DFT results

Q: What does r²SCAN give for TaFeIr2 (P4/mmm)?
A: The reflectance trough wavelength is 600 nm and the reflectance at the dip is 52 %.

Task: estimate the r²SCAN result for Ni6GaAl5 (Cmmm).
Answer: reflectance trough wavelength 620 nm and reflectance at the dip 30 %

Q: What does r²SCAN give for Ba3Cu2Al9 (Immm)?
A: The reflectance trough wavelength is 690 nm and the reflectance at the dip is 56 %.

Q: What does r²SCAN give for TiFe3 (Cmcm)?
A: The reflectance trough wavelength is 520 nm and the reflectance at the dip is 51 %.

Task: estimate the r²SCAN result for Zr2Ti2GeSi (P4mm).
Answer: reflectance trough wavelength 480 nm and reflectance at the dip 48 %

Task: estimate the r²SCAN result for MgTi3Ni4 (R-3m).
Answer: reflectance trough wavelength 660 nm and reflectance at the dip 40 %

Q: What does r²SCAN give for Sc4PTeSe2 (P2/m)?
A: The reflectance trough wavelength is 560 nm and the reflectance at the dip is 24 %.

Q: What does r²SCAN give for Ca3Ga2Al9 (Immm)?
A: The reflectance trough wavelength is 660 nm and the reflectance at the dip is 63 %.